First-principles data

MoSeTe in Cm / r2SCAN / electron effective mass m* 0.78 m_e
MgVPO6 in Cm / PBEsol (remark: doubtful) / electron effective mass m* 2.49 m_e
C14H9I in Pnma, at 6 GPa / rVV10 / electron effective mass m* 0.73 m_e
Ca4Hf3O10 in I4/mmm / N12 / electron effective mass m* 0.55 m_e
Y2PdZnO6 in R-3 / PBEsol / electron effective mass m* 2.61 m_e
ordered Sn0.25Si0.75O2 in Immm / r2SCAN / electron effective mass m* 0.36 m_e
Au2SiSe3 in Cmc21 / SCAN / electron effective mass m* 0.38 m_e
TeAsI in P21/m, +1.2% biaxial strain in the (100) plane / PBEsol+D3(BJ) / electron effective mass m* 0.22 m_e
Rb3RhH6 in Fm-3m / PBEsol / electron effective mass m* 0.53 m_e
O in C2/m / TASK (remark: doubtful) / electron effective mass m* 1.82 m_e
ordered Al2Sn0.5Si0.5Te in I-4 / HSE06 (remark: doubtful) / electron effective mass m* 0.35 m_e
Na3Sr3Sb2Bi in P-62m / r2SCAN / electron effective mass m* 0.15 m_e
C13H6F3I2N in P212121, at 6 GPa / r2SCAN+D3(BJ) (remark: doubtful: the cell isn't fully relaxed) / electron effective mass m* 3.07 m_e
Cs2KMoCl6 in Fm-3m / r2SCAN (remark: doubtful) / electron effective mass m* 2.01 m_e
C14H14N4O6 in P-1, at 0.5 GPa / MS0 / electron effective mass m* 4.35 m_e
C6H4BCl3N2Se in C2/m, at 6 GPa / TASK / electron effective mass m* 2.27 m_e